Calculated properties

tetragonal Bi<sub>2</sub>OSe<sub>2</sub> [P4/nmm, #129]
functional: HSE06+D3
volume: 22.9 Å³ per atom

orthorhombic ordered In<sub>0.5</sub>Al<sub>0.5</sub>N [Pna2<sub>1</sub>, #33]
functional: r²SCAN+rVV10
density: 5.57 g/cm³
energy above competing phases: 10 meV/atom
cohesive energy: 4.90 eV/atom

tetragonal Mg<sub>14</sub>ScY [P4/mmm, #123], H interstitial (H<sub>i</sub>)
functional: DFT-r2SCAN
binding energy of one added H atom: 0.27 eV
volume that one added H atom takes up: 3.6 Å³
change of the cell's net moment with one H atom added: 0.00 μB

HgBe2Te3 [I-4m2]
functional: r²SCAN+rVV10
calculated least direct gap: 1.54 eV

triclinic SnZn<sub>8</sub>Mg<sub>3</sub>Te<sub>12</sub> [P1, #1]
functional: HSEsol
calculated band gap with spin-orbit coupling: 1.26 eV
density: 5.15 g/cm³
energy above competing phases: 59 meV/atom

orthorhombic VAgCs<sub>2</sub>Te<sub>4</sub> [Fddd, #70]
functional: r²SCAN+rVV10
volume: 38.6 Å³ per atom

triclinic Ta<sub>3</sub>Zn<sub>4</sub>Sr<sub>8</sub>SbO<sub>20</sub>F<sub>4</sub> [P1, #1]
functional: r²SCAN+rVV10
calculated band gap: 4.17 eV

triclinic Ta<sub>3</sub>Sb<sub>5</sub>O<sub>16</sub> [P-1, #2]
functional: DFT-r2SCAN
magnetic moment: 0.00 μB per atom